DFT results

## scheelite SrWO4 [I4_1/a], (001) in-plane biaxial strain of -4.5%, no out-of-plane cell relaxation
WC results
hole mass (harmonic mean over directions): 2.074 m_e